Crystal; System; Method; Boron Bader net charge at a total defect charge of -2 [e]; Boron Bader net charge at a total defect charge of -3 [e]
zircon (ZrSiO₄); point defect B_O; r2SCAN meta-GGA; -1.72; -1.99